r²SCAN gives Cu2ZrTiO6 (space group C2/c) a calculated bandgap energy of 1.33 eV.
r2SCAN+rVV10 gives Cr2Mo2Te5 (space group P-1) (remark: the magnetic order is undecided) a net magnetic moment μ of 0.80 μ_B/atom.
r²SCAN predicts that SrTaSO7 (space group P-1) has a mean atomic volume of 14.2 A^3/atom.
r2SCAN+U predicts that MgCoPdO3 (space group Cm) has a heat of formation of -1.55 eV/atom.
PBEsol+DMFT at 600 K with J = 0.55 eV and a fixed double counting, paramagnetic gives Mn2GeC (space group P63/mmc) (j: 0.55, double counting: fixed, bands: pbesol, kelvin: 600) an energy gap from paramagnetic DMFT of 0.0 eV, a correlation-induced mass enhancement calculated with DMFT of 2.08, a Sommerfeld coefficient γ per formula unit from DMFT of 43.8 mJ/(mol K²), a maximum single-axis long-lived local moment of the paramagnetic phase from DMFT of 0.91 Bohr magnetons and a largest equal-time local moment ⟨m_z²⟩^(1/2) from dynamical mean-field theory (DMFT) of 2.04 Bohr magnetons.
HSE06 with spin-orbit coupling gives Zn4Ge5As6Te (space group F-43m) a bandgap calculated using HSE06 with SOC of 0.00 eV and an E_inv (HSE06, negative for inverted bands) of -0.25 eV.
r2SCAN+rVV10 gives YCr2As3 (space group P63/mcm) a mean atomic volume of 19.4 A^3/atom.
r²SCAN predicts that Ga (space group Cmcm) (no spin) has a heat of formation of 0.01 eV/atom.